YHSe2 in P21/m by HLE17 => hole effective mass (harmonic mean over directions) 0.752 m₀
trigonal CdHg2ZnS4 in P3m1, no. 156 by optB88-vdW (remark: doubtful: the gap is so narrow that the bands may be inverted) => hole effective mass (harmonic mean over directions) 0.121 m₀
Ba4NaAgLi2Te4F4 in I-42m by mBJ => hole effective mass (harmonic mean over directions) 0.923 m₀
trigonal Sn3SSe5 in P31m, no. 157 by r²SCAN+D3(BJ) => hole effective mass (harmonic mean over directions) 1.078 m₀, Hill-averaged shear modulus G_H 20.18 GPa, polycrystalline Young's modulus (Hill) 50.24 GPa, C11 114.6 GPa, C12 30.60 GPa, C13 12.23 GPa
monoclinic MgTl2SiTeSe3 in Cm, no. 8 by TASK => hole effective mass (harmonic mean over directions) 0.673 m₀
tetragonal Zn4SSeTe2 in I-42m, no. 121 by HSE06 => hole effective mass (harmonic mean over directions) 0.281 m₀
tungstenite (WS2) in P63/mmc, no. 194, two-dimensional crystal, 4 layers by r²SCAN+D3(BJ) => hole effective mass (harmonic mean over directions) 0.672 m₀
monoclinic MgCuInTe3 in Cm, no. 8 by r²SCAN (remark: doubtful) => hole effective mass (harmonic mean over directions) 0.302 m₀
KIrTeSe in C2/m by LDA => hole effective mass (harmonic mean over directions) 0.936 m₀
Ga5PAs2Sb2 in I-4m2 by r²SCAN => hole effective mass (harmonic mean over directions) 0.094 m₀
rhombohedral Sc4Si3GeO14 in R-3m, no. 166 by PBEsol => hole effective mass (harmonic mean over directions) 1.466 m₀, median ħω of optical transitions 8.569 eV, formation energy referenced to the Fd-3m phases of Sc2Si2O7 and Sc2Ge2O7 1.780 meV atom⁻¹
monoclinic Ba2Ca2Sn2AsP3 in Cm, no. 8 by PBEsol => hole effective mass (harmonic mean over directions) 0.318 m₀, formation energy referenced to the Cmc21 phases of BaCaSnAs2 and BaCaSnP2 6.981 meV atom⁻¹
orthorhombic In2Al2PSb2As in Cmm2, no. 35 by TASK => hole effective mass (harmonic mean over directions) 0.199 m₀
hexagonal BiSbSi3S9 in P63, no. 173 by PBEsol => hole effective mass (harmonic mean over directions) 1.946 m₀
Al2SiTe in I-42d by TASK => hole effective mass (harmonic mean over directions) 0.301 m₀
Ba5SrSO5 in Cm by r²SCAN+D3(BJ)-ATM => hole effective mass (harmonic mean over directions) 1.277 m₀, formation energy referenced to the C2/m phases of Ba5SrO6 and Ba5SrS6 63.93 meV atom⁻¹
Mn2GeBr6 in C2/m, sheet, 1 layer by HSE06 => hole effective mass (harmonic mean over directions) 1.121 m₀, maximum local spin moment 4.658 Bohr magnetons
FrSnTe3 in P-1 by PBEsol (remark: doubtful: it relaxed to a cell whose proportions differ from the given one's by over 8%) => hole effective mass (harmonic mean over directions) 0.794 m₀, Hill-averaged shear modulus G_H 4.68 GPa, polycrystalline Young's modulus (Hill) 12.27 GPa, polycrystalline Poisson's ratio ν (Hill average) 0.312, polycrystalline P-wave velocity 1.724 km s⁻¹
tetragonal SrZn2P2 in I4/mmm, no. 139 by r²SCAN+D4 => hole effective mass (harmonic mean over directions) 0.328 m₀
SnPS3 in R-3, sheet, 2 layers by r²SCAN+rVV10 => hole effective mass (harmonic mean over directions) 0.517 m₀
monoclinic Mg2SnGeO6 in C2/m, no. 12 by r²SCAN (remark: doubtful) => hole effective mass (harmonic mean over directions) 1.957 m₀
Al2Se2S3 in C2/m by rev-vdW-DF2 => hole effective mass (harmonic mean over directions) 0.397 m₀, Hill-averaged shear modulus G_H 15.44 GPa, polycrystalline Young's modulus (Hill) 38.21 GPa, max. Γ phonon freq. (computed cell) 473.4 cm⁻¹, polycrystalline Poisson's ratio ν (Hill average) 0.238
tetragonal LiO2Cl in P42/ncm, no. 138, two-dimensional crystal, 3 layers by PBEsol+D3(BJ) => hole effective mass (harmonic mean over directions) 3.304 m₀
monoclinic K2CdGeSeS3 in Cm, no. 8 by PBEsol+D3(BJ) (remark: doubtful) => hole effective mass (harmonic mean over directions) 0.805 m₀